Y3ScO6 in Ia-3, at 600 K; r²SCAN; lattice contribution to the thermal conductivity: 4.5 W m⁻¹ K⁻¹; isotopically pure κph: 4.5 W m⁻¹ K⁻¹; phonon thermal conductivity κph in grains of size 100 nm: 3.4 W m⁻¹ K⁻¹; lattice component of thermal diffusivity: 1.6 mm²/s; volumetric specific heat at constant volume: 2.76 MJ/(m³ K); heat-capacity-weighted anharmonic linewidth-to-frequency ratio in percent: 4.0
ZnInAlTe2Se2 in P1, at 300 K; r2SCAN+rVV10; a-axis phonon thermal conductivity κph: 5.0 W m⁻¹ K⁻¹; LTC along the b-axis: 5.6 W m⁻¹ K⁻¹; lattice thermal conductivity along the c axis: 5.6 W m⁻¹ K⁻¹
ZnGaAlS4 in I-4, at 300 K; r²SCAN; a-axis phonon thermal conductivity κph: 12 W m⁻¹ K⁻¹; LTC along the b-axis: 12 W m⁻¹ K⁻¹; lattice thermal conductivity along the c axis: 16 W m⁻¹ K⁻¹
CaYO(BO3) in Pnma, at 600 K; r²SCAN; a-axis phonon thermal conductivity κph: 1.9 W m⁻¹ K⁻¹; LTC along the b-axis: 3.6 W m⁻¹ K⁻¹; lattice thermal conductivity along the c axis: 2.4 W m⁻¹ K⁻¹
Nb2S9 in P-1, at 600 K; r2SCAN+rVV10; lattice contribution to the thermal conductivity: 1.3 W m⁻¹ K⁻¹; isotopically pure κph: 1.3 W m⁻¹ K⁻¹; phonon thermal conductivity κph in grains of size 100 nm: 1.1 W m⁻¹ K⁻¹; lattice component of thermal diffusivity: 0.75 mm²/s; volumetric specific heat at constant volume: 1.78 MJ/(m³ K); heat-capacity-weighted anharmonic linewidth-to-frequency ratio in percent: 3.6
HoCrTeO6 in P-31c, at 300 K; r2SCAN+U; a-axis phonon thermal conductivity κph: 13 W m⁻¹ K⁻¹; LTC along the b-axis: 13 W m⁻¹ K⁻¹; lattice thermal conductivity along the c axis: 11 W m⁻¹ K⁻¹
MgGa2TeSe3 in P1, at 600 K; r2SCAN+rVV10; lattice contribution to the thermal conductivity: 2.9 W m⁻¹ K⁻¹; isotopically pure κph: 2.9 W m⁻¹ K⁻¹; phonon thermal conductivity κph in grains of size 100 nm: 1.9 W m⁻¹ K⁻¹; lattice component of thermal diffusivity: 1.9 mm²/s; volumetric specific heat at constant volume: 1.52 MJ/(m³ K); heat-capacity-weighted anharmonic linewidth-to-frequency ratio in percent: 2.1
ThTe3 in P2_1/m, at 300 K; r2SCAN+rVV10; lattice contribution to the thermal conductivity: 1.9 W m⁻¹ K⁻¹; isotopically pure κph: 1.9 W m⁻¹ K⁻¹; phonon thermal conductivity κph in grains of size 100 nm: 1.3 W m⁻¹ K⁻¹; lattice component of thermal diffusivity: 1.7 mm²/s; volumetric specific heat at constant volume: 1.13 MJ/(m³ K); heat-capacity-weighted anharmonic linewidth-to-frequency ratio in percent: 1.7
BiTeI in P3m1, at 600 K; r2SCAN+rVV10; a-axis phonon thermal conductivity κph: 1.4 W m⁻¹ K⁻¹; LTC along the b-axis: 1.4 W m⁻¹ K⁻¹; lattice thermal conductivity along the c axis: 0.36 W m⁻¹ K⁻¹
Y4GeO8 in Pnma, at 600 K; r²SCAN; a-axis phonon thermal conductivity κph: 1.6 W m⁻¹ K⁻¹; LTC along the b-axis: 2.3 W m⁻¹ K⁻¹; lattice thermal conductivity along the c axis: 2.0 W m⁻¹ K⁻¹
Cs4KLiGa2F12 in R-3m, at 300 K; r²SCAN; a-axis phonon thermal conductivity κph: 0.83 W m⁻¹ K⁻¹; LTC along the b-axis: 0.83 W m⁻¹ K⁻¹; lattice thermal conductivity along the c axis: 0.75 W m⁻¹ K⁻¹
Ti7VN8 in Fm-3m, at 600 K; r²SCAN (remark: metallic, and in good metals electrons carry most of the heat; the lattice part leaves out scattering by electrons, so may be too high); lattice contribution to the thermal conductivity: 22 W m⁻¹ K⁻¹; isotopically pure κph: 23 W m⁻¹ K⁻¹; phonon thermal conductivity κph in grains of size 100 nm: 11 W m⁻¹ K⁻¹; lattice component of thermal diffusivity: 5.4 mm²/s; volumetric specific heat at constant volume: 4.04 MJ/(m³ K); heat-capacity-weighted anharmonic linewidth-to-frequency ratio in percent: 3.0
AgMnCrS4 in Imma, at 300 K; r²SCAN (remark: metallic, and in good metals electrons carry most of the heat; the lattice part leaves out scattering by electrons, so may be too high); a-axis phonon thermal conductivity κph: 5.1 W m⁻¹ K⁻¹; LTC along the b-axis: 6.2 W m⁻¹ K⁻¹; lattice thermal conductivity along the c axis: 5.7 W m⁻¹ K⁻¹
ZnIrAsO6 in P-31c, at 300 K; r²SCAN; a-axis phonon thermal conductivity κph: 8.5 W m⁻¹ K⁻¹; LTC along the b-axis: 8.5 W m⁻¹ K⁻¹; lattice thermal conductivity along the c axis: 4.0 W m⁻¹ K⁻¹
CuBe2GaTe4 in I-42m, at 300 K; r2SCAN+rVV10; lattice contribution to the thermal conductivity: 21 W m⁻¹ K⁻¹; isotopically pure κph: 23 W m⁻¹ K⁻¹; phonon thermal conductivity κph in grains of size 100 nm: 8.4 W m⁻¹ K⁻¹; lattice component of thermal diffusivity: 14 mm²/s; volumetric specific heat at constant volume: 1.52 MJ/(m³ K); heat-capacity-weighted anharmonic linewidth-to-frequency ratio in percent: 0.67
CuGaTeSe in Cc, at 600 K; r2SCAN+rVV10; a-axis phonon thermal conductivity κph: 3.9 W m⁻¹ K⁻¹; LTC along the b-axis: 3.7 W m⁻¹ K⁻¹; lattice thermal conductivity along the c axis: 4.1 W m⁻¹ K⁻¹
Rb4MgF6 in R-3c, at 300 K; r²SCAN; lattice contribution to the thermal conductivity: 0.96 W m⁻¹ K⁻¹; isotopically pure κph: 0.97 W m⁻¹ K⁻¹; phonon thermal conductivity κph in grains of size 100 nm: 0.83 W m⁻¹ K⁻¹; lattice component of thermal diffusivity: 0.48 mm²/s; volumetric specific heat at constant volume: 2.02 MJ/(m³ K); heat-capacity-weighted anharmonic linewidth-to-frequency ratio in percent: 5.9
Rb2Ti6O13 in C2/m, at 600 K; r²SCAN; a-axis phonon thermal conductivity κph: 1.8 W m⁻¹ K⁻¹; LTC along the b-axis: 3.3 W m⁻¹ K⁻¹; lattice thermal conductivity along the c axis: 2.4 W m⁻¹ K⁻¹
SrMgGe in P4/nmm, at 300 K; r²SCAN; lattice contribution to the thermal conductivity: 4.6 W m⁻¹ K⁻¹; isotopically pure κph: 4.8 W m⁻¹ K⁻¹; phonon thermal conductivity κph in grains of size 100 nm: 3.5 W m⁻¹ K⁻¹; lattice component of thermal diffusivity: 3.1 mm²/s; volumetric specific heat at constant volume: 1.50 MJ/(m³ K); heat-capacity-weighted anharmonic linewidth-to-frequency ratio in percent: 1.3
MnSbSe2Br in Pnma, at 300 K; r2SCAN+rVV10; lattice contribution to the thermal conductivity: 1.1 W m⁻¹ K⁻¹; isotopically pure κph: 1.1 W m⁻¹ K⁻¹; phonon thermal conductivity κph in grains of size 100 nm: 0.88 W m⁻¹ K⁻¹; lattice component of thermal diffusivity: 0.68 mm²/s; volumetric specific heat at constant volume: 1.59 MJ/(m³ K); heat-capacity-weighted anharmonic linewidth-to-frequency ratio in percent: 4.6
Y2FeO5 in Pnma, at 600 K; r2SCAN+U; lattice contribution to the thermal conductivity: 3.0 W m⁻¹ K⁻¹; isotopically pure κph: 3.0 W m⁻¹ K⁻¹; phonon thermal conductivity κph in grains of size 100 nm: 2.3 W m⁻¹ K⁻¹; lattice component of thermal diffusivity: 1.0 mm²/s; volumetric specific heat at constant volume: 2.94 MJ/(m³ K); heat-capacity-weighted anharmonic linewidth-to-frequency ratio in percent: 5.1
fergusonite TbNbO4, at 600 K; r²SCAN; a-axis phonon thermal conductivity κph: 2.8 W m⁻¹ K⁻¹; LTC along the b-axis: 2.3 W m⁻¹ K⁻¹; lattice thermal conductivity along the c axis: 2.9 W m⁻¹ K⁻¹
AuGaSe2 in P4_2/m, at 300 K; r2SCAN+rVV10; a-axis phonon thermal conductivity κph: 1.6 W m⁻¹ K⁻¹; LTC along the b-axis: 1.6 W m⁻¹ K⁻¹; lattice thermal conductivity along the c axis: 4.1 W m⁻¹ K⁻¹
Al2TeO6 in P42/mnm, at 600 K; r²SCAN; a-axis phonon thermal conductivity κph: 13 W m⁻¹ K⁻¹; LTC along the b-axis: 13 W m⁻¹ K⁻¹; lattice thermal conductivity along the c axis: 15 W m⁻¹ K⁻¹